First-principles data

At the DFT-r2SCAN level, rhombohedral Ba₂MgSbO₆ (R-3m) shows a states at Fermi level with spin-orbit coupling of 0.44 per eV per atom.
According to DFT-r2SCAN, monoclinic MoRh₂Pt₂ intermetallic (C2/m) has a states at Fermi level with spin-orbit coupling of 1.05 per eV per atom.
According to r2SCAN+rVV10, TiAs2Te6 (C2/m) has a states at Fermi level with spin-orbit coupling of 0.47 per eV per atom.
According to DFT-r2SCAN, Mg4Pd4Pt5 (I4/m) has a states at Fermi level with spin-orbit coupling of 0.51 per eV per atom.
According to DFT-r2SCAN, tetragonal Pt₈Ag intermetallic (I4/mmm) has a states at Fermi level with spin-orbit coupling of 1.32 per eV per atom.
According to DFT-r2SCAN, orthorhombic IrInSn₃ intermetallic (Pmma) has a states at Fermi level with spin-orbit coupling of 0.44 per eV per atom.
At the r2SCAN+rVV10 level, orthorhombic CsYAuTe₃ (cesium yttrium gold telluride) (Cmcm) shows a states at Fermi level with spin-orbit coupling of 0.39 per eV per atom.
According to DFT-r2SCAN, tetragonal PtCu₂ intermetallic (I4₁/amd) has a states at Fermi level with spin-orbit coupling of 0.51 per eV per atom and a cohesive energy with spin-orbit coupling of 4.46 eV/atom.